{"compound": "tetragonal In2ZnPd9", "space_group": "P4/mmm", "method": "r2SCAN", "states at the Fermi level per eV per atom of its element (Pd 4d)": 0.87, "states at the Fermi level per eV per atom of its element (Zn 3d)": 0.018, "states at the Fermi level per eV per atom of its element (In 5s)": 0.20, "states at the Fermi level per eV per atom of its element (In 5p)": 0.16}
{"compound": "orthorhombic InSc3B4", "space_group": "Pmmm", "method": "r2SCAN", "states at the Fermi level per eV per atom of its element (Sc 3d)": 0.68, "states at the Fermi level per eV per atom of its element (In 5s)": 0.019, "states at the Fermi level per eV per atom of its element (In 5p)": 0.18, "states at the Fermi level per eV per atom of its element (B 2p)": 0.13}
{"compound": "orthorhombic ScMnZnS4", "space_group": "Imma", "method": "r2SCAN", "states at the Fermi level per eV per atom of its element (Zn 3d)": 0.007, "states at the Fermi level per eV per atom of its element (Mn 3d)": 0.38, "states at the Fermi level per eV per atom of its element (Sc 3d)": 0.048, "states at the Fermi level per eV per atom of its element (S 3p)": 0.19}
{"compound": "tetragonal AlZn", "space_group": "P4/nmm", "method": "r2SCAN", "states at the Fermi level per eV per atom of its element (Zn 3d)": 0.009, "states at the Fermi level per eV per atom of its element (Al 3p)": 0.24}